Task: estimate the a mean-field microkinetic model on r2SCAN+rVV10//rev-vdW-DF2 (worse than guessing on published processes) result for thermal ALD of Mo on Mo(321) from Mo(C6H6)2, then H2O (doses: 10 Pa for 2 s then 100 Pa for 10 s, with 5 s purges) (remark: this model missed its lab check; every site acts as a step edge in the model; the precursor already loosens a ligand as it lands; the model has no sink for the precursor's carbon, so any that stays limits growth; saturation is unsure, as dense layers rebuild the surface; no growth of Mo, with solid MoO2 favoured; that may be false, as this functional puts deposition too far uphill; the lack of growth may be false, as a ligand can't leave in the model).
Answer: net per-cycle Mo growth at 100 °C 0.00 atoms/nm²